Calculations on Ag(Hg) in AgHg2AlTe4 (I-42m, #121) (in the growth limit that most favours this defect) with r2SCAN+rVV10 with HSE06 band edges yield a formation energy with Fermi level in mid gap of 0.20 eV.
Calculations on the Ba2Ge2Te5 (100) surface (Pna21, #33) (terminated by 2 Te, with Ba beneath, from the bulk band edges) with HSE06 yield an ionization potential of 4.60 eV.
Calculations on the (0001) surface of BiSb3Te6 (R-3m) (ending in 4 Te over BiSb3, from the bulk band edges) with HSE06 yield an ionization potential of 4.86 eV.
Calculations on N(Se) in ordered Mg0.5Cd0.5Se (R3m, #160) (Wyckoff position 3a (0, 0, 0.37)) with r2SCAN+rVV10 with HSE06 band edges (remark: further charges may be stable) yield a transition level above valence band (0/-1) of 0.39 eV and a transition level below conduction band (0/-1) of 1.93 eV.